Computed values

compound	theory	remark	result
Fm-3m Pt(110) on Pnma Sb2S3(100)	r2SCAN+rVV10	this method failed a lab check: work of separation	work of separation 1.78 J/m²
P63/mmc MoTe2(0001) on R-3m RbLuS2(10-11), fit 2	r2SCAN+rVV10	-	work of separation 0.213 J/m²; shortest distance across 3.47 Å; interface dipole 0.867 eV
TiS3(101)/InPO4(010) interface	r2SCAN+rVV10	-	work of separation 0.642 J/m²; shortest distance across 1.95 Å; interface dipole -1.64 eV
P63/mmc MoSe2(0001) on R-3m Sb2Te3(0001)	r2SCAN+rVV10	-	work of separation 0.281 J/m²; shortest distance across 3.62 Å; interface dipole 0.0362 eV
Ag(100)/Pb2ZrTiO6(110) [perovskite (100)] interface	r2SCAN+rVV10	this method failed a lab check: work of separation	work of separation 1.06 J/m²
ZnPdF6(01-12)/rhombohedral Al2O3(01-12) interface	r2SCAN+rVV10	-	work of separation 1.27 J/m²; shortest distance across 1.81 Å; interface dipole 2.30 eV
Cmcm Hf3AlN(001) on I-42d CuGaTe2(103)	r2SCAN+rVV10	this method failed a lab check: work of separation	work of separation 2.06 J/m²
I-43m Pd16S7(110) on R-3m PdCoO2(0001)	r2SCAN+rVV10	-	work of separation 3.54 J/m²; shortest distance across 2.22 Å; contact potential 0.932 eV
KLaO2(0001)/MoSe2(0001) interface	r2SCAN+rVV10	-	work of separation 0.249 J/m²; shortest distance across 3.28 Å; interface dipole -2.12 eV
Dy2O2Te(103)/Ge(110) interface	r2SCAN+rVV10	-	work of separation 1.01 J/m²; shortest distance across 1.98 Å; interface dipole -1.27 eV
Ag(001) on YPO4(100) (zircon structure)	r2SCAN+rVV10	this method failed a lab check: a work of adhesion's change between two substrates	work of separation 0.670 J/m²; work of adhesion (at most twice the metal's surface energy) 0.665 J/m²; contact angle 119 degrees
HfTe2(0001)/bcc W(110) interface, fit 3	r2SCAN+rVV10	-	work of separation 1.32 J/m²; shortest distance across 2.73 Å; contact potential -0.0798 eV